Simulation summary

Task: estimate the HSE06 on r2SCAN+rVV10 geometries result for a BaTiO3/BaSnO3 superlattice (perovskite structure, (001) orientation) (alternating 2 and 2 cation planes, zero stress) (remark: not checked against measurements).
Answer: ΔEf w.r.t. 0.5 BaTiO3 + 0.5 BaSnO3 (both perovskite) 6.0 meV per formula unit